Calculated properties

| Crystal | Case | Method | Remark | Initial-state Zn 2p core-level binding-energy shift relative to the perfect crystal, averaged over 4 atoms 3.1 Å from the defect center [eV] | Initial-state Zn 2p core-level binding-energy shift relative to the perfect crystal, averaged over 2 atoms 3.4 Å from the defect center (3rd highest value among 3 site types at that distance) [eV] | Initial-state Zn 2p BE shift vs. pristine bulk (2-atom average, 3.4 Å from defect center, 2nd highest value of 3 site types there) [eV] | Zinc 2p initial-state core-level shift (CLS) in binding energy with respect to the pristine crystal, for the one atom with the highest value among 3 inequivalent types 3.4 Å from the center of the defect [eV] |
|---|---|---|---|---|---|---|---|
| wurtzite zinc(II) oxide | substitutional Li impurity at the Zn site paired with a Li interstitial (Li_Zn–Li_i), charge state 0 | DFT (r2SCAN) | such values missed their lab check, which had only other elements | 0.19 | -0.19 | -0.03 | 0.09 |